DFT results

- HfF4(100) with one added HfF4 unit, reaction Hf* + 4 F* + Hhfac(g) → HfF3(hfac)(g) + HF(g) at the added Hf atom (originally bonded to 6 F), 1.52 nm² cell: r2SCAN+rVV10 (remark: this method missed its lab check on which materials etch) overall reaction energy per removed atom 1.98 eV
- rutile-structured SnO$_2$(110) after surface fluorination to 9.3 F/nm², reaction Sn* + 4 F* + HCOOH(g) → Sn vacancy + SnF3(HCOO)(g) + HF(g) at a top Sn atom (originally bonded to 5 O and 1 F), surface unit cell of 1.29 nm²: rev-vdW-DF2//r2SCAN+rVV10 (remark: r2SCAN+rVV10 missed its lab check on which materials etch; sensitive to the slab's thickness) overall reaction energy per removed atom 4.51 eV
- pristine α-Al$_2$O$_3$(0001), reaction Al* + 3 HCl(g) + 2 NH3(g) → Al vacancy holding 3 H + AlCl3(NH3)2(g) at a top Al atom (originally bonded to 3 O), surface unit cell of 1.37 nm²: r2SCAN+rVV10 (remark: not checked against measurements) overall reaction energy per removed atom -4.09 eV
- HfF$_4$ surface with (100) orientation, reaction Hf* + 4 F* + 2 SiI4(g) → Hf vacancy + HfF2I2(g) + 2 SiFI3(g) at a top Hf atom (originally bonded to 6 F), surface unit cell of 1.52 nm²: r2SCAN+rVV10 (remark: this method missed its lab check on which materials etch) overall reaction energy per removed atom 3.14 eV
- amorphous AlF$_3$, reaction Al* + 3 F* + 2 HCl(g) → Al vacancy + AlFCl2(g) + 2 HF(g) at a top Al atom (originally bonded to 5 F), surface unit cell of 1.39 nm²: rev-vdW-DF2//r2SCAN+rVV10 (remark: r2SCAN+rVV10 missed its lab check on which materials etch; one site of one small amorphous model) overall reaction energy per removed atom 4.16 eV
- ZrO$_2$ in its bulk form [P21/c], etch reaction ZrO2(s) + 4 HCOOH(g) → Zr(HCOO)4(g) + 2 H2O(g): RPBE//r2SCAN+rVV10 (remark: only r2SCAN+rVV10 has a lab check's verdict) overall reaction energy per removed atom 0.29 eV
- NiCl$_2$ in its bulk form [R-3m], etch reaction NiCl2(s) + H(Me2amd)(g) → NiCl(Me2amd)(g) + HCl(g) (Me2amd = N,N'-dimethylacetamidinate): r2SCAN+rVV10 overall reaction energy per removed atom 2.67 eV
- bulk ZnCl2 [Pna21], etch reaction ZnCl2(s) + 2 C2H6(g) → Zn(C2H5)2(g) + 2 HCl(g): ωB97M-V//r2SCAN+rVV10 (remark: only r2SCAN+rVV10 has a lab check's verdict) overall reaction energy per removed atom 4.88 eV